Simulation summary

r2SCAN+rVV10 on rescaled r2SCAN geometries gives He at a vacancy trap on the Al sublattice of Al₃Ti in I4/mmm, No. 139 (most stable of the nonequivalent Al vacancy sites) (remark: not checked against measurements) a log10 of the vacancy-to-host-atom ratio at which half of the helium is trapped at 100 °C of -36.1, a log10 of the vacancy-to-host-atom ratio at which half of the helium is trapped at 400 °C of -20.4 and a log10 of the vacancy-to-host-atom ratio at which half of the helium is trapped at 800 °C of -13.2. PBEsol on rescaled r2SCAN geometries gives He at a vacancy trap on the Si sublattice of Si₂V in P6₂22, No. 180 (remark: not checked against measurements) a log10 of the vacancy-to-host-atom ratio at which half of the helium is trapped at 100 °C of -41.8, a log10 of the vacancy-to-host-atom ratio at which half of the helium is trapped at 400 °C of -23.3 and a log10 of the vacancy-to-host-atom ratio at which half of the helium is trapped at 800 °C of -14.6.